DFT results

Crystal  Symmetry  System  Theory  Result
ordered CoPt4Zn0.5Cd0.5  I4/mmm, No. 139  -  AM05  mean density of states in a window of roughly ±0.4 eV centred on EF 0.863 states/eV per atom; spin polarization P close to the Fermi level -29.24 %; largest atomic spin magnetic moment 1.996 μ_B
TiSe2  Pbcn, No. 60  -2.4% biaxial strain in the (001) plane  rMS-RPBEl  ΔE vs. the undeformed cell 9.357 meV/atom; average in-plane stress (σxx + σyy)/2 (tensile > 0) -2.679 GPa
Ga2BaH2  P-3m1, No. 164  -  PBEsol  ΔHf -0.5 eV per atom
TaLaCa2O6  C2/m, No. 12  -  HISS  calculated Eg^dir 5.925 eV